First-principles data

harmonic transition-state theory on r2SCAN+rVV10//rev-vdW-DF2 run on dissociation of HfI2* into HfI* and I* on the Si-terminated HfSi(210) surface (lattice parameters b < c < a) (remark: the same calculation in rev-vdW-DF2 missed its lab check on barriers) finished: log10 kf(200 °C) in s⁻¹ = 0.8, log10 kf(300 °C) in s⁻¹ = 3.0, log10 kf(400 °C) in s⁻¹ = 4.5, log₁₀(k_−1/s⁻¹), reverse step, per site with θ = 1 for each reacting adsorbate, T = 300 °C = 13.1
transition-state theory on ωB97M-V//r2SCAN+rVV10 run on a-SiO2 slab with 4.1 surface OH per nm², reaction C2H5O* + H* → EtOH at a full inhibitor layer of ethanol (bound by EtOH + OH* → C2H5O* + H2O; 3.4 per nm²), supercell area of 1.45 nm² (remark: r2SCAN+rVV10 missed its lab check on layers' densities and losses; a lower path may exist; one patch of a glass that a learned potential made; the adsorbed product is no minimum; the loss may only thin the layer; the products lie above the transition state; the slab has a lower form) finished: log10 of the net turnover frequency in s⁻¹ at 150 °C, neglecting competing reactions = -8.3, log10 of the net turnover frequency in s⁻¹ at 250 °C, neglecting competing reactions = -3.6, log10 of the net turnover frequency in s⁻¹ at 350 °C, neglecting competing reactions = -0.7, log10 of the net turnover frequency in s⁻¹ at 450 °C, neglecting competing reactions = 1.2
HSE06 on r2SCAN geometries run on low-density amorphous structure of InGaZnO4 at 5.53 grams per cubic centimetre, H atom (neighbours In at 1.80 Å (which has 5 O), In at 1.95 Å (5 O); nearest O at 2.52 and 2.75 Å) at an O vacancy holding one H (charge -1; as H on metal; the missing O was bonded to 2 In and 1 Zn; nearest metals In at 2.0 Å, In at 2.1 Å, Zn at 2.7 Å, Zn at 3.5 Å and In at 3.6 Å) (remark: such values missed their lab check, which had only other elements; a learned potential made the glass; it may ionize in a larger cell; metals trap two of the electrons, and in HSE06 such forms are almost never as stable as charge +1) finished: quadrupolar coupling C_Q(²H) = 0.081 MHz, quadrupolar asymmetry parameter ηQ = 0.06
ωB97M-V/SMD//B3LYP-D4 run on the aqueous cleavage of the Si-O bond of Si(OSiH3)(OH)2-OSiH3 (a cluster model of SiO2) by HF with H3O⁺, 3 further explicit waters, etchant at 1 mol/L, its parts already together, associative path (remark: this method missed its lab check; the change with temperature is unreliable) finished: overall free-energy barrier ΔG‡ (80 °C, largest climb from the reactants or any earlier minimum) = 80.0 kJ mol⁻¹, log10 k (Eyring, per bond, k in s⁻¹, 80 °C, 1 M preassociated etchant) = 1.0